Simulation summary

| crystal | symmetry | theory | result | experiment |
|---|---|---|---|---|
| tetragonal tungsten bronze NaBa2Nb5O15 | P4bm | DFT-r2SCAN | energy above the convex hull 12 meV atom⁻¹; energy of cohesion 6.50 eV/atom; mass per unit volume 5.27 g/cm^3 | NaBa2Nb5O15 (orthorhombic, Cmm2): density 5.4076 g/cm³ (single crystal, 298 K) |
| Ca1 Sc1 Se2 | P4/nmm | DFT-r2SCAN | interband ε_2 at 0.5 eV 3.2; interband ε_2 at 0.75 eV 2.5; interband ε_2 at 1 eV 20; interband ε_2 at 1.25 eV 5.9; interband ε_2 at 1.5 eV 2.8; interband ε_2 at 2 eV 1.0 | - |